DFT results

[r2SCAN+rVV10] H-free a-SiO_xC_y with 9 at.% C (cell composition Si42C10O64), reaction Si-O + H2S → Si-SH + H-O of one molecule with one Si-O bond, at one 1.67 Å bond picked for a low transition state and for a low product, with the attacked Si bonded to 4 O, and the leaving O to 2 Si at an angle of 133° to the bond, at the transition state (remark: the glass is a bond-switching model): Bader charge on the attacked Si atom = 3.13 e, Bader charge q(O) of the leaving atom = -1.50 e, AIM charge on the sulfur atom from the reactant molecule = -0.33 e, Bader effective charge of the H atom that undergoes transfer = 0.40 e